transition-state theory on r2SCAN+rVV10 (no better than guessing on published processes) gives the initial uptake of bis(ethylcyclopentadienyl)ruthenium after the inhibitor acetylacetone (enol) (100 Pa; a full layer wherever it stays) on Mo(110) (bare) versus SiOCH, represented by methylated amorphous SiO$_2$ with 2.8 Si–CH$_3$ and 1.4 OH per nm² (p$_{precursor}$ = 10 Pa) (remark: this method missed its lab check on sticking probabilities; first steps on ideal surfaces, not a film's selectivity; one patch of a glass that a learned potential made; the slab may have a lower form; this approach missed its lab check on selectivity; uptake on Mo(110) may be too high; uptake on SiOCH may be too high) a decadic logarithm of the uptake rate ratio r(Mo(110))/r(SiOCH) at 250 °C of -3.7 and a decadic logarithm of the uptake rate ratio r(Mo(110))/r(SiOCH) at 350 °C of -4.0.